DFT results

We ran r2SCAN+rVV10 on a single H$_{2}$ molecule on a suspended graphene membrane with a nanopore left by one missing six-membered ring and 6 oxygen atoms replacing the rim carbons (TS geometry for crossing the membrane) (remark: within the noise) and found that its harmonic wavenumber of the guest with the sheet held still (5th highest mode, negative if imaginary) is -99 cm-1. When N$_{2}$ (one molecule) on hexagonal bilayer SiO$_{2}$ (free-standing, no defects) (TS geometry for crossing the membrane) is calculated with r2SCAN+rVV10, the harmonic wavenumber of the guest with the sheet held still (highest mode) is 2455 cm-1, the harmonic wavenumber of the guest with the sheet held still (2nd highest mode) is 258 cm-1, the harmonic wavenumber of the guest with the sheet held still (3rd highest mode) is 255 cm-1, the harmonic wavenumber of the guest with the sheet held still (4th highest mode) is 209 cm-1, the harmonic wavenumber of the guest with the sheet held still (5th highest mode) is 207 cm-1 and the imaginary wavenumber along the path with the sheet held still is 113 cm-1.